DFT results

Compound, Symmetry, Functional, Remark, Electron effective mass m* [m0]
Au₂ZnGeS₄, "Pmn2₁, #31", mTASK, doubtful, 0.63